Simulation summary

* In2GaAlN4 [Aem2]: DFT (PBE) energy relative to the I-4 ordering 8.337 meV per atom
* defect stannite ZnGa2S4: DFT (PBE) energy relative to the I-4 ordering 7.189 meV per atom
* SrCaZrTiO6 [P42/m, tetragonal]: AM05 (remark: doubtful: it includes the strain energy of another functional's geometry) energy relative to the I-4 ordering 6.152 meV per atom
* Zn4SSe2Te [Fmm2]: Stillinger-Weber (force field) energy relative to the I-4 ordering -4.393 meV per atom